formula & symmetry & case & functional & IP [eV] \\
\hline
MgPb2SSe2 & Imm2 & (100) surface, 10.2 Å film & DFT (LDA) & 4.38 \\
HPbOI & C2/m & sheet, 1 layer & BEEF-vdW & 5.93 \\